First-principles data

| Crystal | Space group | Case | Functional | Mean atomic volume [Å^3/atom] |
|---|---|---|---|---|
| Zr₂Co₂Au | Immm | - | r²SCAN | 16.5 |
| SbRh₃ | Pm-3m | +1.2% (001) biaxial strain | HSE | 15.1 |
| Rb2I2BrCl | Cm | - | GGA-PBEsol | 42.1 |
| Ti3Au2Ga | P4/mmm | - | optB88-vdW | 16.5 |